Simulation summary

Q: What does r2SCAN give for N-substituted O site at the (-111) twin boundary of monoclinic-phase HfO2 (solute on the O sublattice 1.4 Å from the boundary plane, charge state -1, coverage one atom per 1.32 nm²) (remark: not checked against measurements; no finite-size charge correction; the two grains differ in potential)?
A: The segregation energy from a substitutional site in bulk HfO2 (negative if bound) is -0.14 eV.